Computed values

Calculations on the (11-20) surface of CaAg3Ga2 in P6/mmm with DFT (r2SCAN) yield an E_surf of 0.87 J m-2.